Crystal; Space group; Functional; Result
La2CuZn4Al3; P-4m2; HISS; bulk modulus 76 GPa
Hf2TiTaN; P4/mmm; GGA-PBEsol; density of electronic states g(E) within roughly 0.4 eV on either side of the Fermi level 0.737 states/eV per atom